{"compound": "GaAs(110) slab with each top Ga terminated by a single OH and each top As by a single H", "system": "F atom (in F5W; bonded to W; F-W 1.85 Å; one of 4 alike) of the adsorbed product of the step O-H* + WF6 → O-WF5* + HF, coverage 0.74 per nm²", "method": "HSE06 ΔSCF on r²SCAN+rVV10 geometries", "remark": "its lab check passed, but had no case like this; the surface is metastable, as it has a lower form; the product may have lower forms; less sure, as electrons probably drifted into a level that the hole pulls down", "F 1s core-level binding energy (CLBE, from the surface's pre-adsorption vacuum level, aligned to one measured peak) [eV]": 690.50}
{"compound": "bare monoclinic HfO2(-111)", "system": "F atom (bonded to C; F-C 1.37 Å) of intact adsorbed hexafluorobutadiene, coverage 0.76 per nm²", "method": "PBEsol ΔSCF on r²SCAN+rVV10 geometries", "remark": "its lab check passed, but had no case like this; at best metastable, as a reacted form is lower", "F 1s core-level binding energy (CLBE, from the surface's pre-adsorption vacuum level, aligned to one measured peak) [eV]": 691.41}
{"compound": "amorphous InGaZnO4 with 6.9 OH per nm²", "system": "F atom (in F4HMoO; bonded to Mo; accepting an H bond from O; one of 4 alike) of the adsorbed product of the step O-MoF5* + H2O → O-MoF4(OH)* + HF (earlier: MoF6 binds at O-H and loses F as HF), coverage 0.86 per nm²", "method": "PBEsol ΔSCF on r²SCAN+rVV10 geometries", "remark": "its lab check passed, but had no case like this; one small patch, and a learned potential made the glass; the surface is metastable, as it has a lower form; the product may have lower forms", "F 1s core-level binding energy (CLBE, from the surface's pre-adsorption vacuum level, aligned to one measured peak) [eV]": 689.42}
{"compound": "(100)-oriented Si0.5Ge0.5 in the 2×1 dimer reconstruction with one chemisorbed Cl at every dimer atom", "system": "F atom (bonded to Si and Ge of the surface) of reacted XeF2 (split into Xe (with no bond to the surface), F (on Ge and Si) and F (on Si)), coverage 0.82 per nm²", "method": "HSE06 ΔSCF on r²SCAN+rVV10 geometries", "remark": "its lab check passed, but had no case like this; one random arrangement of the alloy; other products may be lower", "F 1s core-level binding energy (CLBE, from the surface's pre-adsorption vacuum level, aligned to one measured peak) [eV]": 691.85}